DFT results

According to r2SCAN+rVV10, HfCl4 adsorbed on a diamond (111) slab with each outermost C capped by one H (intact molecule, surface coverage 1.14 nm^-2) has a closest-contact distance between adsorbate Hf and surface H atoms not bonded to each other of 3.45 Å and a largest Δd(Hf-Cl) on adsorption of 0.003 Å.
At the r2SCAN+rVV10 level, Hf(MeCp)2Me(OMe) adsorbed on β-Si3N4(0001) with 6.0 NH2 and 6.0 NH per nm² (intact molecule, surface coverage 0.67 nm^-2) shows a closest-contact distance between adsorbate Hf and surface H atoms not bonded to each other of 3.17 Å and a largest Δd(Hf-C) on adsorption of 0.016 Å.